According to HSE06, the orthorhombic LaFeAl$_{4}$(001) surface [Pmma] (20.7 Å thick film) (remark: doubtful: it includes the strain energy of another functional's geometry) has a surface formation energy of 1.25 J m-2.

According to PBEsol, Y3Sc2 [C2/c] (remark: without LO-TO splitting) has a highest Γ-point phonon frequency of 182 cm-1.

At the r²SCAN level, the neutral point defect Y$_{\mathrm{i}}$ in tetragonal Y$_{5}$Sc$_{3}$ [P4mm] (32-atom supercell) shows a max. displacement of host atoms of 2.390 Å.

According to r²SCAN, WO3 [P4/nmm] has an a-axis length of 5.327 Å, a unit cell dimension c of 3.950 Å, a ρ$_{calc}$ of 6.869 g/cm^3 and an average distance between W and its 6 nearest neighbours of 1.926 Å. In the lab, WO3 (P4/nmm) shows a = 5.25, c = 3.915 Å (α (tetragonal), phase stable 720 to 900 C). In the lab, WO3 (α) shows a density of 7.29 g/cm³ (theoretical (X-ray) density).

At the r2SCAN+rVV10 level, the point defect Fe$_{\mathrm{In}}$ in ε-In$_{2}$S$_{3}$ (substituted fraction x = 1/16) shows a net spin magnetic moment per cell of 5 Bohr magnetons and a maximum local spin moment of 3.865 Bohr magnetons.

According to HSE06, the point defect Y$_{\mathrm{Pa}}$ in tetragonal Pa [I4/mmm] (substituted fraction x = 1/32) (remark: doubtful: it includes the strain energy of another functional's geometry) has a substitution energy of 1.01 eV.

According to r²SCAN, Sc3RhZn8 [Cm] has an a-axis length of 8.782 Å, a cell parameter along the b axis of 5.070 Å and a unit cell dimension c of 8.874 Å.

At the SevenNet-0 (machine-learned potential) level, the point defect Bi$_{\mathrm{Ge}}$ (4-fold site) in orthorhombic Y$_{2}$Pd$_{4}$GaGe$_{3}$ [C222] (substituted fraction x = 1/9) shows a substitution energy of 0.68 eV.

At the PBEsol level, orthorhombic Cd$_{3}$Hg$_{2}$Te$_{5}$ [Imm2] shows an atomic volume of 34.3 Å3/atom.

At the r²SCAN level, the neutral point defect Mg$_{\mathrm{Hf}}$ in tetragonal Mg$_{2}$HfO$_{4}$ [I4$_{1}$/amd] (28-atom supercell) shows a net spin magnetic moment per cell of 1.999 Bohr magnetons and a maximum local spin moment of 0.365 Bohr magnetons.

At the SG4 level, orthorhombic Pb$_{2}$Sn$_{4}$CdHgTe$_{8}$ [Fmmm] shows an atomic volume of 30.2 Å3/atom.

According to HSE06, I substituting for S (site 1 of 5) in Mg2Pb2SnS5 [R3m] (1 in 15) has a theoretical maximum bandgap in the neighbourhood of the Fermi energy of 0.362 eV and a theoretical E$_{LUMO}$ − E$_{HOMO}$ of 0.000 eV.

According to rVV10, monoclinic Ge$_{2}$Sb$_{4}$Se$_{3}$Te$_{5}$ [Cm] has a theoretical E$_{LUMO}$ − E$_{HOMO}$ of 0.128 eV.

According to PET-OMat-S (machine-learned potential), the point defect Zr$_{\mathrm{W}}$ in tetragonal WMoNi$_{2}$ [P4/mmm] (substituted fraction x = 1/8) has a substitution energy of -0.76 eV.

At the PBEsol level, the point defect Sr$_{\mathrm{Cs}}$ (10-fold site) in tetragonal Cs$_{3}$MnF$_{7}$ [P4/mbm] (substituted fraction x = 1/12) (remark: doubtful: the moment doesn't fit the electron count, so bands are partly filled on this k-mesh) shows a theoretical maximum bandgap in the neighbourhood of the Fermi energy of 2.262 eV and a theoretical E$_{LUMO}$ − E$_{HOMO}$ of 0.024 eV.

According to HISS+SOC, the monoclinic SrLaCuSe$_{3}$(010) surface [P2$_{1}$/m] (6.2 Å thick film) has an electron affinity χ of 2.92 eV.

At the HSE06 level, the monoclinic TiGa$_{2}$F$_{8}$(010) surface [C2/m] (3.4 Å thick film) shows a theoretical lowest direct band-gap energy E$_{dir}$ of 3.797 eV.

At the PBEsol+D3(BJ) level, rhombohedral La$_{2}$GeI$_{2}$ [R$\bar{3}$m] shows a heat of formation of -1.56 eV per atom.

According to BEEF-vdW, the point defect Pb$_{\mathrm{In}}$ in monoclinic Ti$_{4}$InN [P2$_{1}$/m] (substituted fraction x = 1/4) (remark: doubtful: it includes the strain energy of another functional's geometry) has a substitution energy of 0.64 eV.

At the r²SCAN level, the tetragonal SrMnNiAs$_{2}$(100) surface [I$\bar{4}$m2] (6.0 Å thick film) (remark: doubtful: it includes the strain energy of another functional's geometry) shows a surface formation energy of 1.14 J m-2.

At the r²SCAN level, monoclinic AlVNb$_{2}$O$_{8}$ [Cm] shows a net spin moment of 0.17 μ_B/atom.

According to r²SCAN, monoclinic Hf$_{4}$O$_{2}$N$_{3}$ [Cm] has a ρ$_{calc}$ of 11.96 g/cm^3, a mean nearest-neighbor separation of 2.159 Å, an a-axis length of 9.965 Å, a cell parameter along the b axis of 4.403 Å, a unit cell dimension c of 7.039 Å and a β (conventional cell) of 134.9 degrees.

At the HSE06 level, monoclinic BaSiGe [P2/c] shows a mean density of states in a window of roughly ±0.4 eV centred on E$_{F}$ of 0.156 states/eV per atom.

At the SevenNet-0 (machine-learned potential) level, the point defect Al$_{\mathrm{Ge}}$ (10-fold site) in monoclinic HfTi$_{3}$Ge$_{2}$Si$_{6}$ [C2] (substituted fraction x = 1/6) shows a substitution energy of 0.00 eV.